Computed values

We ran PBEsol on the band of the in-plane vibration of H bonded to three Rh (the lower in wavenumber of 2 such; one mode per cell) at the reacting site after the step SiH2Cl* → SiH2* + Cl* (earlier: SiH2Cl2 dissociates at its bond to Cl) on bare Rh(111) surface (lateral cell size 1.0 nm²) (remark: not checked against measurements; the product may have lower forms) and found that its I$_{IR}$ per cell (E ⊥ surface) is 0.1 km/mol.
We ran r2SCAN on an O atom (bonded to 2 In and 2 Zn; 2.42 Å from the defect) at interstitial H (charge -1; as H on metal; nearest metals Zn at 1.7 Å, Zn at 1.8 Å, In at 2.9 Å, Zn at 3.0 Å and Zn at 3.2 Å) in indium zinc oxide (amorphous, 1 In per 2 Zn) (remark: not checked against measurements; a learned potential made the glass; usually not the lowest form at this charge; without the cell's charged background, about 0.2 eV higher per unit of positive charge; with the core hole its sign may differ) and found that its initial-state contribution to the O 1s binding energy shift from the average over O atoms in the defect-free film is 0.20 eV and its initial-state O 1s core-level binding energy shift relative to the same atom in the defect-free structure is -0.42 eV.